First-principles data

Within LAK with a full core hole on r²SCAN geometries, an O atom (neighbours Ga at 1.86 Å (which has 4 O), Zn at 1.95 Å (4 O), In at 2.10 Å (5 O)) in non-crystalline InGaZnO4 (defect-free, quenched sample 1, 1 eV broadening, energy scale calibrated to ZnO's measured peak) (remark: such values missed their lab check; a learned potential made the glass) is found to have an onset of the O K-edge absorption (where the cross-section reaches 0.25 Mb) of 531.57 eV, a centroid of the O K-edge absorption (over 528 to 548 eV) of 538.63 eV, a peak energy of the O K-edge absorption (1st of 3 peaks) of 534.5 eV, a peak energy of the O K-edge absorption (2nd of 3 peaks) of 538.6 eV and a peak energy of the O K-edge absorption (3rd of 3 peaks) of 541.2 eV. A Si atom (in C7H18NSi, which has no bond to the surface; bonded to N and 3 C) of reacted trimethyl(pyrrolidino)silane (turned into C7H18NSi (with H from the slab, with no bond to the surface)) on amorphous SiO2 with a surface OH density of 4.1 nm⁻² (coverage 0.69 per nm²) was studied in HSE06 ΔSCF on r²SCAN+rVV10 geometries (remark: its lab check passed, but had no case like this; one small patch, and a learned potential made the glass; the surface is metastable, as it has a lower form; other products may be lower), where its core-level Si 2p3/2 binding energy (from the vacuum level of the adsorbate-free surface, calibrated to one measured line) equals 107.08 eV and its core-level Si 2p3/2 binding-energy shift (relative to the substrate's own line) equals -1.83 eV.